Simulation summary

Crystal, Symmetry, Theory, Result, experimental value
La2MgFeO6, #12, r2SCAN+U and HSE06, high-frequency dielectric constant 5.13; ionic dielectric constant ε_ion 22.2; refractive index n 2.26; optical anisotropy Δn 0.222; normal-incidence reflectance below the band gap 0.150; electronic polarizability 16.5 Å³ per formula unit, -
Ca2TiTaO6, #11, HSE, high-frequency dielectric constant 4.44; refractive index n 2.11; optical anisotropy Δn 0.060; normal-incidence reflectance below the band gap 0.127; electronic polarizability 15.2 Å³ per formula unit, -
YZnInSe3, #63, r2SCAN and r2SCAN+rVV10, high-frequency dielectric constant 7.86; ionic dielectric constant ε_ion 27.2; refractive index n 2.80; optical anisotropy Δn 0.102; normal-incidence reflectance below the band gap 0.225; electronic polarizability 26.1 Å³ per formula unit, -
KAgF4, I4/mcm, r²SCAN, high-frequency dielectric constant 2.38; ionic dielectric constant ε_ion 2.19; refractive index n 1.54; optical anisotropy Δn 0.061; normal-incidence reflectance below the band gap 0.046; electronic polarizability 7.42 Å³ per formula unit, -
51R-silicon carbide, -, r²SCAN, high-frequency dielectric constant 6.62; ionic dielectric constant ε_ion 3.34; refractive index n 2.57; optical anisotropy Δn 0.047; normal-incidence reflectance below the band gap 0.194; electronic polarizability 3.22 Å³ per formula unit, "SiC (hexagonal (synthetic moissanite), P63mc): size of the birefringence 0.043 (single crystal, at 589 nm); SiC (phase not stated): electronic permittivity 6.7 (approximate), refractive index 2.67 (at 589 nm)"
Mn3TeO8, #1, r2SCAN+U and HSE06, high-frequency dielectric constant 5.85; ionic dielectric constant ε_ion 8.13; refractive index n 2.42; optical anisotropy Δn 0.356; normal-incidence reflectance below the band gap 0.172; electronic polarizability 18.3 Å³ per formula unit, -
olivine-type sodium lutetium germanate, -, HSE, high-frequency dielectric constant 2.98; refractive index n 1.73; optical anisotropy Δn 0.034; normal-incidence reflectance below the band gap 0.071; electronic polarizability 8.86 Å³ per formula unit, -
BaTaVO6, #143, r²SCAN, high-frequency dielectric constant 4.22; ionic dielectric constant ε_ion 14.7; refractive index n 2.05; optical anisotropy Δn 0.359; normal-incidence reflectance below the band gap 0.119; electronic polarizability 16.5 Å³ per formula unit, -
KMn(SeO4)2, #2, r2SCAN and HSE06, high-frequency dielectric constant 2.93; ionic dielectric constant ε_ion 4.49; refractive index n 1.71; optical anisotropy Δn 0.144; normal-incidence reflectance below the band gap 0.069; electronic polarizability 16.6 Å³ per formula unit, -
CuAlSnSe4, #82, r2SCAN and r2SCAN+rVV10, high-frequency dielectric constant 8.24; ionic dielectric constant ε_ion 2.31; refractive index n 2.87; optical anisotropy Δn 0.086; normal-incidence reflectance below the band gap 0.234; electronic polarizability 29.0 Å³ per formula unit, -
RhVO4, I41md, HSE, high-frequency dielectric constant 10.5; refractive index n 3.24; optical anisotropy Δn 0.347; normal-incidence reflectance below the band gap 0.279; electronic polarizability 11.0 Å³ per formula unit, -
Sr2BiSbO6, C2/m, r²SCAN, high-frequency dielectric constant 4.61; ionic dielectric constant ε_ion 23.2; refractive index n 2.15; optical anisotropy Δn 0.054; normal-incidence reflectance below the band gap 0.133; electronic polarizability 19.3 Å³ per formula unit, -
AlSiAsS, #156, r2SCAN and r2SCAN+rVV10, high-frequency dielectric constant 7.09; ionic dielectric constant ε_ion 1.23; refractive index n 2.66; optical anisotropy Δn 0.571; normal-incidence reflectance below the band gap 0.206; electronic polarizability 14.5 Å³ per formula unit, -
Sr5Ca3Te8, #166, HSE, high-frequency dielectric constant 5.46; refractive index n 2.34; optical anisotropy Δn 0.002; normal-incidence reflectance below the band gap 0.160; electronic polarizability 80.2 Å³ per formula unit, -
1T-titanium(IV) sulfide, #164, HSE, high-frequency dielectric constant 11.9; refractive index n 3.45; optical anisotropy Δn 1.320; normal-incidence reflectance below the band gap 0.303; electronic polarizability 10.8 Å³ per formula unit, "electronic permittivity 13.7 (in the basal plane, infrared reflectivity), refractive index 3.79 (at 589 nm, only one index listed)"
tavorite-type lithium nickel fluorosulfate, -, HSE, high-frequency dielectric constant 2.58; refractive index n 1.61; optical anisotropy Δn 0.038; normal-incidence reflectance below the band gap 0.054; electronic polarizability 7.12 Å³ per formula unit, -
BaCu2V2O8, #122, r2SCAN and HSE06, high-frequency dielectric constant 4.17; ionic dielectric constant ε_ion 7.98; refractive index n 2.04; optical anisotropy Δn 0.012; normal-incidence reflectance below the band gap 0.117; electronic polarizability 20.4 Å³ per formula unit, -
Gd2ReO5, P4/n, HSE, high-frequency dielectric constant 4.79; refractive index n 2.19; optical anisotropy Δn 0.029; normal-incidence reflectance below the band gap 0.139; electronic polarizability 14.0 Å³ per formula unit, -
pyrochlore Y2Ge2O7, Fd-3m, HSE, high-frequency dielectric constant 3.90; refractive index n 1.97; optical anisotropy Δn 0.000; normal-incidence reflectance below the band gap 0.107; electronic polarizability 14.3 Å³ per formula unit, Y2Ge2O7 (P41212): refractive index 1.84
Tl2ZnI4, #4, r2SCAN and r2SCAN+rVV10, high-frequency dielectric constant 4.96; ionic dielectric constant ε_ion 7.21; refractive index n 2.23; optical anisotropy Δn 0.055; normal-incidence reflectance below the band gap 0.144; electronic polarizability 36.8 Å³ per formula unit, -
SrPdF5, #15, HSE, high-frequency dielectric constant 2.71; refractive index n 1.65; optical anisotropy Δn 0.302; normal-incidence reflectance below the band gap 0.060; electronic polarizability 10.3 Å³ per formula unit, -
SrSnV2O8, #15, HSE, high-frequency dielectric constant 3.34; refractive index n 1.83; optical anisotropy Δn 0.069; normal-incidence reflectance below the band gap 0.086; electronic polarizability 18.6 Å³ per formula unit, -
MgScON, P4/mmm, r²SCAN, high-frequency dielectric constant 6.19; ionic dielectric constant ε_ion 21.2; refractive index n 2.49; optical anisotropy Δn 0.502; normal-incidence reflectance below the band gap 0.182; electronic polarizability 6.40 Å³ per formula unit, -
Mo2SeS3, P3m1, HSE, high-frequency dielectric constant 11.7; refractive index n 3.42; optical anisotropy Δn 1.447; normal-incidence reflectance below the band gap 0.300; electronic polarizability 20.9 Å³ per formula unit, -